According to transition-state theory on rev-vdW-DF2//r²SCAN+rVV10, the reaction O-H* + Ru(tmm)(CO)3 → O-Ru(CO)3(tmm·H)* (Ru(tmm)(CO)3 = tricarbonyl(trimethylenemethane)ruthenium) at a full inhibitor layer of butyltrihydroxysilane (bound by Si(nBu)(OH)3 → SiC4H11O3* + H*; 2.8 per nm²), less one molecule per cell, on SiOCH, modeled as methylated amorphous SiO2 with 2.8 Si-CH3 and 1.4 OH per nm² (10 Pa gas pressure, 1.45 nm² cell) (remark: not checked against measurements; a higher saddle may lie on the way; a surface atom is drawn up, over an unknown barrier; an unconfirmed saddle; one patch of a glass that a learned potential made; the product can fall back, so it assumes a further step that takes 1 s; the slab may have a lower form; with estimated vibrations) has a log10 of the net rate per site in s⁻¹, ignoring competing reactions (150 °C) of -14.2, a log10 of the net rate per site in s⁻¹, ignoring competing reactions (250 °C) of -13.4 and a log10 of the net rate per site in s⁻¹, ignoring competing reactions (350 °C) of -13.4.
At the transition-state theory on optB88-vdW//r²SCAN+rVV10 level, the reaction [C6H17N2Si]* + Mo(PhEt)2 → [C6H17N2Si]Mo(PhEt)* + PhEt (Mo(PhEt)2 = bis(ethylbenzene)molybdenum) at a full inhibitor layer of bis(dimethylamino)dimethylsilane (bound by SiMe2(NMe2)2 → SiC6H17N2* + ½ H2; 2.0 per nm²) on Mo (110), bare (10 Pa gas pressure, 1.54 nm² cell) (remark: not checked against measurements; a structure isn't fully relaxed; an unconfirmed saddle; with estimated vibrations) shows a log10 of the net rate per site in s⁻¹, ignoring competing reactions (150 °C) of -25.4, a log10 of the net rate per site in s⁻¹, ignoring competing reactions (250 °C) of -20.3 and a log10 of the net rate per site in s⁻¹, ignoring competing reactions (350 °C) of -16.8.
At the transition-state theory on optB88-vdW//r²SCAN+rVV10 level, the reaction N-H* + Ru(EtCp)2 → N-Ru(EtCp)* + EtCpH (Ru(EtCp)2 = bis(ethylcyclopentadienyl)ruthenium) at a full inhibitor layer of trichloro(propyl)silane (bound by Si(nPr)Cl3 + H* → SiC3H7Cl2* + HCl; 2.6 per nm²) on amorphous Si3N4 with 4.3 NH2 and 4.3 NH per nm² (1.16 nm² cell, gas at 10 Pa) (remark: not checked against measurements; a higher saddle may lie on the way; its edge-sharing tetrahedra may be unusually reactive; one patch of a glass that a learned potential made; the slab has a lower form; with estimated vibrations) shows a log10 of the net rate per site in s⁻¹, ignoring competing reactions (150 °C) of -35.2, a log10 of the net rate per site in s⁻¹, ignoring competing reactions (250 °C) of -28.7 and a log10 of the net rate per site in s⁻¹, ignoring competing reactions (350 °C) of -24.3.
According to transition-state theory on r²SCAN+rVV10, the reaction O-H* + Hf(NEtMe)4 → O-Hf(NEtMe)3* + HNEtMe (Hf(NEtMe)4 = tetrakis(ethylmethylamido)hafnium) at a full inhibitor layer of acetylacetone (enol) (bound by Hacac + OH* → C5H7O2* + H2O; 3.3 per nm²), less one molecule per cell, on amorphous HfO2 with 6.7 OH/nm² (10 Pa gas pressure, 1.19 nm² cell) (remark: not checked against measurements; crowded by its periodic images; one patch of a glass that a learned potential made; with estimated vibrations) has a log10 of the net rate per site in s⁻¹, ignoring competing reactions (150 °C) of -17.8, a log10 of the net rate per site in s⁻¹, ignoring competing reactions (250 °C) of -16.1 and a log10 of the net rate per site in s⁻¹, ignoring competing reactions (350 °C) of -14.9.